| compound | case | method | remark | result |
|---|---|---|---|---|
| monoclinic HfO2(010) between Mo(110) electrodes | model's 4 Hf atoms bonded to five O in the monoclinic HfO2(010) in a stack | PBEsol on r2SCAN geometries | atoms' shifts narrowly missed their lab check; one small model of the interface; the shift's zero is unsure by a few tenths of an eV; the frozen core made Hf's shifts 21% too large in test molecules | mean initial-state Hf 4f binding-energy shift (relative to the mean line 3 to 5.5 Å from the metal in the monoclinic HfO2(010)) -0.13 eV; lowest initial-state Hf 4f binding-energy shift (relative to the mean line 3 to 5.5 Å from the metal in the monoclinic HfO2(010)) -0.21 eV; highest initial-state Hf 4f binding-energy shift (relative to the mean line 3 to 5.5 Å from the metal in the monoclinic HfO2(010)) -0.09 eV |
| amorphous Al₂O₃ with an amorphous HfO₂ overlayer | model's 22 Hf atoms bonded to seven O in the amorphous HfO2 in a stack | PBEsol on HSE06 geometries | atoms' shifts narrowly missed their lab check; one small model of the interface; the frozen core made Hf's shifts 21% too large in test molecules | mean initial-state Hf 4f binding-energy shift (relative to the mean line inside the amorphous HfO2) 0.18 eV; lowest initial-state Hf 4f binding-energy shift (relative to the mean line inside the amorphous HfO2) -0.38 eV; highest initial-state Hf 4f binding-energy shift (relative to the mean line inside the amorphous HfO2) 0.96 eV |
| TiN(111)/orthorhombic Hf₀.₅Zr₀.₅O₂/TiN(111) stack with 5.6 additional O atoms per nm² | model's 35 Hf atoms bonded to seven O in the orthorhombic Hf0.5Zr0.5O2 in a stack | PBEsol on r2SCAN geometries | atoms' shifts narrowly missed their lab check; one small model of the interface; the oxide has a head-to-head domain wall; the shift's zero is unsure by a few tenths of an eV; the frozen core made Hf's shifts 21% too large in test molecules | mean initial-state Hf 4f binding-energy shift (relative to the mean line 3 to 5.5 Å from the metal in the orthorhombic Hf0.5Zr0.5O2) 0.11 eV; lowest initial-state Hf 4f binding-energy shift (relative to the mean line 3 to 5.5 Å from the metal in the orthorhombic Hf0.5Zr0.5O2) -0.21 eV; highest initial-state Hf 4f binding-energy shift (relative to the mean line 3 to 5.5 Å from the metal in the orthorhombic Hf0.5Zr0.5O2) 0.45 eV |
| monoclinic HfO2(010) between W(110) electrodes | model's 6 Hf atoms bonded to six O in the monoclinic HfO2(010) in a stack | PBEsol on r2SCAN geometries | atoms' shifts narrowly missed their lab check; one small model of the interface; the shift's zero is unsure by a few tenths of an eV; the frozen core made Hf's shifts 21% too large in test molecules | mean initial-state Hf 4f binding-energy shift (relative to the mean line 3 to 5.5 Å from the metal in the monoclinic HfO2(010)) -0.07 eV; lowest initial-state Hf 4f binding-energy shift (relative to the mean line 3 to 5.5 Å from the metal in the monoclinic HfO2(010)) -0.27 eV; highest initial-state Hf 4f binding-energy shift (relative to the mean line 3 to 5.5 Å from the metal in the monoclinic HfO2(010)) 0.20 eV |